DFT results

At the rev-vdW-DF2 level, the reaction Rh(acac)(cod)* → Rh(cod)* + acac* on Rh(111) precovered with 4.5 C2H5 per nm² (1.57 nm² cell, acac: acetylacetonate, cod: 1,5-cyclooctadiene) (remark: the barrier may be too high, as the path starts above the reactants' lowest state) shows a d(Rh–O) at the transition state for the bond being cleaved of 2.29 Å, a magnitude of the imaginary vibrational wavenumber at the saddle point, slab kept rigid of 51 cm-1, a transition-state net Bader charge of the adsorbate of -0.36 e and a change in forward activation energy on including zero-point energy of -0.03 eV.